First-principles data

MnV2TeO7 (P-1, triclinic)
functional: r²SCAN+U
largest atomic moment: 4.11 μB
magnetisation: 0.56 T
lead of parallel spins over the best other order: 2 meV per magnetic atom

MnPd3Cu4 (Immm)
functional: r²SCAN
largest atomic moment: 4.12 μB
magnetisation: 0.00 T
size of the spin polarisation at Fermi level: 0.00 %
lead of parallel spins over the best other order: -17 meV per magnetic atom

VCoIr (P6_3/mmc, hexagonal)
functional: r²SCAN
largest atomic moment: 1.27 μB
magnetisation: 0.00 T
size of the spin polarisation at Fermi level: 0.00 %

GeIrO4 (Cmmm)
functional: r²SCAN
remark: the magnetic order is undecided
largest atomic moment: 0.36 μB
magnetisation: 0.00 T
size of the spin polarisation at Fermi level: 0.00 %
lead of parallel spins over the best other order: -4 meV per magnetic atom